## gas-phase reaction e + B(CF₃)₃ → CF₃⁺ + B(CF₃)₂ + 2e
PBE0-D3(BJ)//ωB97X-D3(BJ) results
remark: not checked against measurements
0 K thermochemical threshold energy: 13.19 eV

## gas-phase dissociative electron attachment e⁻ + SnH2(OMe) → SnH(OMe)⁻ + H
B2GP-PLYP-D3(BJ)//ωB97X-D3(BJ) results
remark: not checked against measurements
0 K thermochemical threshold energy: 0.52 eV